Computed values

| Compound | Symmetry | System | Method | Remark | Result |
|---|---|---|---|---|---|
| AlNi | Pm$\bar{3}$m | point defect Pd$_{Al}$ | PBEsol on r2SCAN geometries | not checked against measurements | Pd impurity formation energy, referenced to bulk Pd and bulk Al 0.85 eV |
| an extra Sn atom in amorphous Ti37Al27C36 | - | relaxed from the largest voids, mean over sites | RPBE on r2SCAN geometries | not checked against measurements; a learned potential made the glass | solution energy with respect to elemental bulk Sn 1.38 eV |